Computed values

Q: What does ωB97M-V/SMD//B3LYP-D4 give for the third transition state in the aqueous cleavage of the Si-N bond of SiF3-NHSiH3 (a cluster model of silicon nitride) by F⁻ with NH4⁺ (3 further explicit waters, etchant at 1 mol/L, its parts already together, associative path; at this point: H transfer)?
A: The Si-N Wiberg bond order (bond to the leaving group) is 0.54, the intrinsic atomic orbital charge on the central Si is 1.96 e and the intrinsic atomic orbital charge on the leaving N is -1.07 e.

Q: What does ωB97M-V/SMD//B3LYP-D4 give for the first intermediate in the aqueous cleavage of the Si-N bond of Si(OH)2-NH in the ring Si(OH)2NH(SiH2NH)3 (a cluster model of silicon nitride) by water (helped by H3PO4) (3 further explicit waters, etchant at 1 mol/L, associative path; at this point: adduct)?
A: The Si-N Wiberg bond order (bond to the leaving group) is 0.43, the intrinsic atomic orbital charge on the central Si is 1.82 e and the intrinsic atomic orbital charge on the leaving N is -0.94 e.

Task: estimate the ωB97M-V/SMD//B3LYP-D4 result for the first TS of Si-N bond scission by HF in aqueous solution (Si(NHSiH3)2F-NHSiH3 cluster model of silicon nitride) (3 further explicit waters, etchant at 1 mol/L, associative path; at this point: Si-F forms and 2 H transfers).
Answer: Si-N Wiberg bond order (bond to the leaving group) 0.78, intrinsic atomic orbital charge on the central Si 1.84 e, intrinsic atomic orbital charge on the leaving N -1.20 e and Si-F Wiberg bond order (forming bond) 0.10

Q: What does ωB97M-V/SMD//B3LYP-D4 give for the third transition state in the aqueous cleavage of the Si-N bond of Si(NH2)3-NHSiH3 (a cluster model of silicon nitride) by HF with acetic acid (3 further explicit waters, etchant at 1 mol/L, its parts already together, associative path; at this point: Si-N breaks)?
A: The Si-N Wiberg bond order (bond to the leaving group) is 0.04, the intrinsic atomic orbital charge on the central Si is 1.88 e and the intrinsic atomic orbital charge on the leaving N is -1.03 e.

Q: What does ωB97M-V/SMD//B3LYP-D4 give for the second transition state in the aqueous cleavage of the Si-N bond of Si(OH)3-NHSiF3 (a cluster model of silicon nitride) by water (3 further explicit waters, in pure water, associative path; at this point: Si-N breaks and H transfer)?
A: The Si-N Wiberg bond order (bond to the leaving group) is 0.44, the intrinsic atomic orbital charge on the central Si is 1.85 e and the intrinsic atomic orbital charge on the leaving N is -1.12 e.

Q: What does ωB97M-V/SMD//B3LYP-D4 give for the sixth transition state in the aqueous cleavage of the Si-N bond of Si(NH2)3-N(SiH3)2 (a cluster model of silicon nitride) by HF with acetic acid (3 further explicit waters, etchant at 1 mol/L, its parts already together, associative path; at this point: Si-N breaks)?
A: The Si-N Wiberg bond order (bond to the leaving group) is 0.20, the intrinsic atomic orbital charge on the central Si is 1.79 e and the intrinsic atomic orbital charge on the leaving N is -1.14 e.

Q: What does ωB97M-V/SMD//B3LYP-D4 give for the seventh transition state in the aqueous cleavage of the Si-N bond of Si(NH2)2(OH)-N(SiH3)2 (a cluster model of silicon nitride) by water (helped by H3PO4) (3 further explicit waters, etchant at 1 mol/L, associative path; at this point: H transfer)?
A: The Si-N Wiberg bond order (bond to the leaving group) is 0.56, the intrinsic atomic orbital charge on the central Si is 1.74 e and the intrinsic atomic orbital charge on the leaving N is -1.28 e.

Task: estimate the ωB97M-V/SMD//B3LYP-D4 result for the third intermediate in the aqueous cleavage of the Si-N bond of Si(NHSiH3)(NH2)2-NHSiH3 (a cluster model of silicon nitride) by acid hydrolysis with H3O⁺ (3 further explicit waters, etchant at 1 mol/L, associative path; at this point: adduct).
Answer: Si-N Wiberg bond order (bond to the leaving group) 0.67, intrinsic atomic orbital charge on the central Si 1.72 e, intrinsic atomic orbital charge on the leaving N -1.13 e and Si-O Wiberg bond order (new bond) 0.56

Q: What does ωB97M-V/SMD//B3LYP-D4 give for the first transition state in the aqueous cleavage of the Si-N bond of Si(NHSiH3)3-NH2 (a cluster model of silicon nitride) by HF with acetic acid (3 further explicit waters, etchant at 1 mol/L, its parts already together, associative path; at this point: Si-F forms)?
A: The Si-N Wiberg bond order (bond to the leaving group) is 0.55, the intrinsic atomic orbital charge on the central Si is 1.74 e, the intrinsic atomic orbital charge on the leaving N is -0.78 e and the Si-F Wiberg bond order (forming bond) is 0.21.

Q: What does ωB97M-V/SMD//B3LYP-D4 give for the first transition state in the aqueous cleavage of the Si-N bond of Si(NHSiH3)2(OH)-NHSiH3 (a cluster model of silicon nitride) by HF with HCl (3 further explicit waters, etchant at 1 mol/L, its parts already together, associative path; at this point: Si-F forms and 2 H transfers)?
A: The Si-N Wiberg bond order (bond to the leaving group) is 0.82, the intrinsic atomic orbital charge on the central Si is 1.80 e, the intrinsic atomic orbital charge on the leaving N is -1.18 e and the Si-F Wiberg bond order (forming bond) is 0.10.

Q: What does ωB97M-V/SMD//B3LYP-D4 give for the fourth intermediate in the aqueous cleavage of the Si-N bond of Si(NHSiH3)F2-NHSiH3 (a cluster model of silicon nitride) by water (helped by H3PO4) (3 further explicit waters, etchant at 1 mol/L, associative path; at this point: adduct)?
A: The Si-N Wiberg bond order (bond to the leaving group) is 0.49, the intrinsic atomic orbital charge on the central Si is 1.87 e and the intrinsic atomic orbital charge on the leaving N is -0.93 e.

Q: What does ωB97M-V/SMD//B3LYP-D4 give for the first intermediate of aqueous Si-N bond cleavage by H2O, assisted by NH3, in Si(NH2)2(OH)-NHSiH3 (silicon nitride cluster model) (3 further explicit waters, etchant at 1 mol/L, associative path; at this point: adduct)?
A: The Si-N Wiberg bond order (bond to the leaving group) is 0.72, the intrinsic atomic orbital charge on the central Si is 1.74 e and the intrinsic atomic orbital charge on the leaving N is -1.18 e.

Task: estimate the ωB97M-V/SMD//B3LYP-D4 result for the first-formed intermediate in the aqueous reaction of HF with the SiCN model cluster Si(CH3)(NH2)2-NHSiH3 that cleaves the silicon–nitrogen bond (3 further explicit waters, etchant at 1 mol/L, associative path; at this point: adduct).
Answer: Si-N Wiberg bond order (bond to the leaving group) 0.76, intrinsic atomic orbital charge on the central Si 1.65 e, intrinsic atomic orbital charge on the leaving N -1.17 e and Si-O Wiberg bond order (new bond) 0.47

Task: estimate the ωB97M-V/SMD//B3LYP-D4 result for Si(OH)3-N(SiH3)2 in water (prior to attack on the bond marked by the dash).
Answer: Si-N Wiberg bond order (bond to the leaving group) 0.74, intrinsic atomic orbital charge on the central Si 1.90 e, intrinsic atomic orbital charge on the leaving N -1.35 e, HOMO energy -9.952 eV and LUMO energy (may be a diffuse state) 0.668 eV

Q: What does ωB97M-V/SMD//B3LYP-D4 give for the first transition state in the aqueous cleavage of the Si-N bond of Si(NH2)F2-N(SiH3)2 (a cluster model of silicon nitride) by acid hydrolysis with H3O⁺ (3 further explicit waters, etchant at 1 mol/L, associative path; at this point: Si-O forms)?
A: The Si-N Wiberg bond order (bond to the leaving group) is 0.86, the intrinsic atomic orbital charge on the central Si is 1.99 e, the intrinsic atomic orbital charge on the leaving N is -1.33 e and the Si-O Wiberg bond order (forming bond) is 0.09.

Q: What does ωB97M-V/SMD//B3LYP-D4 give for the first intermediate along the Si–N bond-breaking pathway for Si(NHSiH3)(OH)2-NHSiH3 (SiN_x cluster model) + HF in water (3 further explicit waters, etchant at 1 mol/L, associative path; at this point: adduct)?
A: The Si-N Wiberg bond order (bond to the leaving group) is 0.77, the intrinsic atomic orbital charge on the central Si is 1.85 e, the intrinsic atomic orbital charge on the leaving N is -1.19 e and the Si-F Wiberg bond order (new bond) is 0.49.

Task: estimate the ωB97M-V/SMD//B3LYP-D4 result for the first transition state in the aqueous cleavage of the Si-N bond of SiF3-N(SiH3)2 (a cluster model of silicon nitride) by H3PO4 with H3O⁺ (3 further explicit waters, etchant at 1 mol/L, its parts already together, associative path; at this point: Si-O forms).
Answer: Si-N Wiberg bond order (bond to the leaving group) 0.81, intrinsic atomic orbital charge on the central Si 2.00 e, intrinsic atomic orbital charge on the leaving N -1.34 e and Si-O Wiberg bond order (forming bond) 0.20

Q: What does ωB97M-V/SMD//B3LYP-D4 give for the third transition state in the aqueous cleavage of the Si-N bond of Si(NH2)2(OH)-NH2 (a cluster model of silicon nitride) by acid hydrolysis with H3O⁺ (3 further explicit waters, etchant at 1 mol/L, associative path; at this point: Si-N breaks)?
A: The Si-N Wiberg bond order (bond to the leaving group) is 0.08, the intrinsic atomic orbital charge on the central Si is 1.87 e and the intrinsic atomic orbital charge on the leaving N is -0.86 e.

Task: estimate the ωB97M-V/SMD//B3LYP-D4 result for the second TS on the Si-N cleavage pathway for the reaction between OH⁻ and the silicon nitride model cluster Si(OH)3-NHSi(OH)3 (solvent: water) (3 further explicit waters, etchant at 1 mol/L, associative path; at this point: H transfer).
Answer: Si-N Wiberg bond order (bond to the leaving group) 0.48, intrinsic atomic orbital charge on the central Si 1.84 e and intrinsic atomic orbital charge on the leaving N -1.09 e

Task: estimate the ωB97M-V/SMD//B3LYP-D4 result for the first transition state in the aqueous cleavage of the Si-N bond of Si(OH)3-NHSiH3 (a cluster model of silicon nitride) by NH2OH (by its O) (3 further explicit waters, etchant at 1 mol/L, associative path; at this point: Si-O forms).
Answer: Si-N Wiberg bond order (bond to the leaving group) 0.47, intrinsic atomic orbital charge on the central Si 1.81 e, intrinsic atomic orbital charge on the leaving N -0.95 e and Si-O Wiberg bond order (forming bond) 0.22

Q: What does ωB97M-V/SMD//B3LYP-D4 give for TS3 (Si–N bond cleavage by H3PO4, Si nitride model cluster Si(NH2)2F-NHSiH3, aqueous phase) (4 further explicit waters, etchant at 1 mol/L, associative path; at this point: Si-O forms)?
A: The Si-N Wiberg bond order (bond to the leaving group) is 0.78, the intrinsic atomic orbital charge on the central Si is 1.85 e, the intrinsic atomic orbital charge on the leaving N is -1.20 e and the Si-O Wiberg bond order (forming bond) is 0.07.

Task: estimate the ωB97M-V/SMD//B3LYP-D4 result for the first saddle point on the reaction path for Si–N bond breaking by water with H3PO4 assistance in the water-solvated SiCN model cluster Si(CH3)2(NH2)-NHSiH3 (3 further explicit waters, etchant at 1 mol/L, associative path; at this point: Si-O forms).
Answer: Si-N Wiberg bond order (bond to the leaving group) 0.79, intrinsic atomic orbital charge on the central Si 1.56 e, intrinsic atomic orbital charge on the leaving N -1.15 e and Si-O Wiberg bond order (forming bond) 0.18

Q: What does ωB97M-V/SMD//B3LYP-D4 give for the third transition state in the aqueous cleavage of the Si-N bond of SiF3-N(SiH3)2 (a cluster model of silicon nitride) by HO2⁻ (keeping its O-O bond) (3 further explicit waters, etchant at 1 mol/L, associative path; at this point: 4 H transfers)?
A: The Si-N Wiberg bond order (bond to the leaving group) is 0.51, the intrinsic atomic orbital charge on the central Si is 1.89 e and the intrinsic atomic orbital charge on the leaving N is -1.29 e.

Task: estimate the ωB97M-V/SMD//B3LYP-D4 result for the first intermediate formed when HF2⁻ cleaves the Si-N bond of Si(NH2)2(OH)-N(SiH3)2 (a silicon nitride model cluster) in water (3 further explicit waters, etchant at 1 mol/L, associative path; at this point: adduct).
Answer: Si-N Wiberg bond order (bond to the leaving group) 0.65, intrinsic atomic orbital charge on the central Si 1.79 e, intrinsic atomic orbital charge on the leaving N -1.34 e and Si-F Wiberg bond order (new bond) 0.48